| crystal | space group | case | method | remark | result |
|---|---|---|---|---|---|
| Au3In3Sb | R-3, no. 148 | - | vdW-DF-C09 | - | mean density of states in a window of roughly ±0.4 eV centred on E_F 0.364 states/eV per atom |
| Sr6ZnBi2 | P31m | - | MVS | - | mean density of states in a window of roughly ±0.4 eV centred on E_F 0.638 states/eV per atom |
| TaPtS2Se2 | P3m1, no. 156 | - | vdW-DF3-opt2 | - | mean density of states in a window of roughly ±0.4 eV centred on E_F 0.313 states/eV per atom |
| InNiGe | F-43m, no. 216 | - | HSE06 | - | mean density of states in a window of roughly ±0.4 eV centred on E_F 0.294 states/eV per atom |
| DyAgCu4 | F-43m, no. 216 | - | HISS | doubtful | mean density of states in a window of roughly ±0.4 eV centred on E_F 0.670 states/eV per atom; spin polarization around the Fermi energy -37.87 % |
| YPtSi2 | P21/m, no. 11 | - | PBEsol | - | mean density of states in a window of roughly ±0.4 eV centred on E_F 0.326 states/eV per atom |
| La2PtAl6Si4 | R-3m, no. 166 | Sn-for-Si substitution (site 1 of 2), substitution level 1/16 | PBEsol | - | mean density of states in a window of roughly ±0.4 eV centred on E_F 0.300 states/eV per atom |
| Ti3Mo3Al2 | R32 | - | r2SCAN | - | mean density of states in a window of roughly ±0.4 eV centred on E_F 1.013 states/eV per atom |
| Y3Sc2 | R-3m | neutral Y vacancy (next to 3 Sc and 9 Y), 35-atom cell | HSE06 | - | mean density of states in a window of roughly ±0.4 eV centred on E_F 1.329 states/eV per atom |
| WAl3 | C2/m, no. 12 | Zr-for-W substitution (11-fold site), doped with 25% zirconium | v2-sregTM | - | mean density of states in a window of roughly ±0.4 eV centred on E_F 0.344 states/eV per atom |
| NiCu | P63/mmc, no. 194 | neutral Ni vacancy defect, 36-atom simulation cell | r²SCAN+rVV10 | doubtful | mean density of states in a window of roughly ±0.4 eV centred on E_F 0.950 states/eV per atom; total magnetization of the cell 5.955 μB |
| TaGe | P213 | Sn substituting for Ge, 1 in 16 | rMS-RPBEl | - | mean density of states in a window of roughly ±0.4 eV centred on E_F 0.378 states/eV per atom |
| Mg2Cu3Ge | R-3m, no. 166 | neutral Ge vacancy defect, 24-atom simulation cell | PBEsol | - | mean density of states in a window of roughly ±0.4 eV centred on E_F 0.328 states/eV per atom |
| PdTeSe | P21/m, no. 11 | - | r2SCAN | - | mean density of states in a window of roughly ±0.4 eV centred on E_F 0.434 states/eV per atom |
| HfTaSb2 | P21, no. 4 | - | r²SCAN+SOC | - | mean density of states in a window of roughly ±0.4 eV centred on E_F 0.445 states/eV per atom; HfSb–TaSb mixing energy (P213 endmembers as reference) -8.569 meV/atom |
| Sc3Ni4Ge2Si2 | Immm, no. 71 | Cu-for-Ni substitution, doped with 12.5% copper | HSE06 | - | mean density of states in a window of roughly ±0.4 eV centred on E_F 0.316 states/eV per atom |